Simulation summary

1. gas-phase reaction Hf(MeCp)(OiPr)3 → Hf(MeCp)(OH)(OiPr)2 + propene: ωB97M-V//PBE0-D3(BJ) (remark: not checked against measurements) one-step activation enthalpy at 298 K 263.0 kJ mol⁻¹, activation Gibbs energy ΔG‡ at 298 K and 1 bar for a single step 260 kJ mol⁻¹, activation Gibbs energy ΔG‡ at 500 K and 1 bar for a single step 259 kJ mol⁻¹, activation Gibbs energy ΔG‡ at 700 K and 1 bar for a single step 257 kJ mol⁻¹
2. gas-phase reaction Al(CH3CH(CH2)CH3)2I → Al(CH3CH(CH2)CH3)(CH3)I + CH3CHCH2: r2SCAN+rVV10//PBE0-D3(BJ) (remark: the same calculation in ωB97M-V missed its lab check on main-group barriers) ΔH‡(298 K), single step 125.8 kJ mol⁻¹
3. the gas-phase reaction SiMe3(OiPr) → SiMe3(OH) + propene: ωB97M-V//PBE0-D3(BJ) (remark: not checked against measurements) one-step activation enthalpy at 298 K 258.3 kJ mol⁻¹, activation Gibbs energy ΔG‡ at 298 K and 1 bar for a single step 255 kJ mol⁻¹, activation Gibbs energy ΔG‡ at 500 K and 1 bar for a single step 253 kJ mol⁻¹, activation Gibbs energy ΔG‡ at 700 K and 1 bar for a single step 251 kJ mol⁻¹
4. the gas-phase reaction SiH2(NEt2)2 + HF → SiHF(NEt2)2 + H2: CCSD(T)//PBE0-D3(BJ) (remark: not checked against measurements; the barrier from the reactants' complex may be much higher) one-step barrier height in enthalpy at 298 K with respect to the free reactants 106.0 kJ mol⁻¹